DFT results

compound & case & theory & remark & result \\
\hline
gaseous Si(NMe2)2(OEt) & name: bis(dimethylamido)(ethoxo)silicon & ωB97X-D3(BJ) & - & maximum Hirshfeld spin population (α − β) of one N(CH₃)₂ fragment 0.13; integrated Hirshfeld spin density on the ethoxo ligand 0.10 \\
gaseous SiBr(NMe2)3⁻ & doublet, anion of: bromotris(dimethylamino)silane & ωB97X-D3(BJ) & the ion is at best metastable & maximum Hirshfeld spin population (α − β) of one N(CH₃)₂ fragment 0.13 \\